{"compound": "Al2SbAs", "space_group": "P-4m2", "system": "Rh on Al's site, an ordered alloy", "method": "r2SCAN+rVV10", "Bader charge of the Rh atom in charge state +2 [e]": -0.23, "Bader charge of the Rh atom in charge state +1 [e]": -0.22, "Bader charge of the Rh atom in charge state 0 [e]": -0.24, "Bader charge of the Rh atom in charge state -1 [e]": -0.28}
{"compound": "rhombohedral perovskite LaAlO3", "system": "substitutional Rh on the La site (RhLa)", "method": "r²SCAN", "remark": "this charge state isn't settled", "Bader charge of the Rh atom in charge state +3 [e]": 1.74}